H-terminated Si(110) (apart from the reaction site), band of the Si-H stretch of SiH bonded to Ge and two Si (one mode per cell) beside the reacting site before the step AsH3(g) → AsH2* + H* (at two bonded surface atoms (bare Ge and bare Ge)), 1.3 nm² supercell by r²SCAN+rVV10 → mean internuclear distance r of the bonds taking part in the stretch 1.497 Å, bond-parallel Cartesian force constant k$_{∥}$ between the two bonded atoms 15.6 eV/Å²